Computed values

Compound & System & Functional & Remark & Result \\
\hline
underdense amorphous InGaZnO$_{4}$ of density 4.75 g/cm³ & O atom (bonded to 3 Zn at 1.85 to 1.91 Å), defect-free, melt-quenched sample 7 & r²SCAN & such values missed their lab check; a learned potential made the glass & ¹⁷O C_Q 4.15 MHz; EFG asymmetry parameter η 0.54 \\
amorphous In-Ga-Zn oxide (In:Ga:Zn = 2:3:1) & O atom (bonded to 1 In and 2 Ga; 2.71 Å from the defect) at an O vacancy holding one H (charge -1; as H on metal; the missing O was bonded to 1 In and 2 Ga; nearest metals Ga at 1.8 Å, Ga at 1.8 Å, In at 2.1 Å, Ga at 3.6 Å and Ga at 3.6 Å) & LAK on r2SCAN geometries & such values missed their lab check; a learned potential made the glass; it may ionize in a larger cell; metals trap two of the electrons, and in HSE06 such forms are almost never as stable as charge +1 & ¹⁷O C_Q 5.48 MHz \\
amorphous mixed oxide of indium, gallium and zinc in the atomic proportions 1:2:1 & O atom (bonded to 2 Ga and 1 Zn; to 3 Ga and 1 Zn without the defect; 2.66 Å from the defect) at an O vacancy holding two H (charge 0; as two H on metals; the missing O was bonded to 1 In, 2 Ga and 1 Zn; nearest metals Ga at 1.8 Å, Ga at 2.1 Å, In at 2.1 Å, Zn at 2.6 Å and Zn at 3.6 Å) & HSE06 on r2SCAN geometries & such values missed their lab check; a learned potential made the glass & ¹⁷O C_Q -4.81 MHz \\
amorphous Ga-Zn oxide (Ga:Zn = 1:5) & O atom (bonded to 4 Zn; 3.26 Å from the defect) at interstitial H (charge -1; as a hydroxyl; nearest metals Zn at 2.4 Å, Zn at 2.4 Å, Zn at 2.6 Å, Zn at 2.6 Å and Zn at 3.3 Å) & LAK on r2SCAN geometries & such values missed their lab check; a learned potential made the glass; it may ionize in a larger cell; metals trap two of the electrons, and in HSE06 such forms are almost never as stable as charge +1; includes a lasting rearrangement of the glass & ¹⁷O C_Q 1.75 MHz \\
amorphous In-Ga-Zn oxide (In:Ga:Zn = 2:1:2) & O atom (bonded to 3 In and 1 Ga; 2.85 Å from the defect) at an O vacancy (charge 0; the missing O was bonded to 2 In, 1 Ga and 1 Zn; nearest metals Zn at 1.5 Å, In at 1.9 Å, Ga at 2.5 Å, In at 2.6 Å and Zn at 3.1 Å) & HSE06 on r2SCAN geometries & such values missed their lab check; a learned potential made the glass & ¹⁷O C_Q -1.71 MHz \\
amorphous mixed oxide of indium, gallium and zinc in the atomic proportions 3:1:2 & O atom (bonded to 1 In, 1 Ga and 2 Zn; 2.50 Å from the defect) at an O vacancy holding two H (charge 0; as two H on metals; the missing O was bonded to 1 In, 1 Ga and 2 Zn; nearest metals Zn at 1.9 Å, Ga at 1.9 Å, Zn at 2.2 Å, In at 2.8 Å and Ga at 3.4 Å) & LAK on r2SCAN geometries & such values missed their lab check; a learned potential made the glass & ¹⁷O C_Q -2.03 MHz \\
amorphous In-Ga oxide (In:Ga = 1:1) & O atom (bonded to 1 In and 2 Ga at 1.85 to 2.09 Å), defect-free, quenched sample 3 & HSE06 on r2SCAN geometries & such values missed their lab check; a learned potential made the glass & ¹⁷O C_Q 6.32 MHz \\
amorphous In-Ga-Zn oxide (In:Ga:Zn = 4:2:3) & O atom (bonded to 2 In and 1 Ga; 3.07 Å from the defect) at an O vacancy (charge +2; the missing O was bonded to 3 In and 1 Ga; nearest metals In at 2.0 Å, In at 2.4 Å, In at 2.7 Å, Ga at 2.9 Å and In at 3.2 Å) & HSE06 on r2SCAN geometries & such values missed their lab check; a learned potential made the glass & ¹⁷O C_Q 4.72 MHz \\